First-principles data

Task: estimate the PBEsol result for Ag4C2SO5 (Pm) (remark: doubtful: the cell and its end members may not have kept one structure).
Answer: mixing enthalpy with respect to P21/m Ag2CO3 and P21/m Ag2CS3 -4.348 meV atom⁻¹